Compound; Case; Method; Remark; P.E. w.r.t. the resting slab and a non-interacting projectile [eV]
bare monoclinic HfO2(-111); one impact of a neutral 25 eV F atom, incident along the normal, on a line that passes 0.80 Å from O 1.2 Å below the top and 1.59 Å from Hf 1.2 Å below the top, slab at 0 K, at the moment of the greatest force on the projectile; PBEsol on r2SCAN geometries; "not checked against measurements; one trajectory, not a mean"; 8.55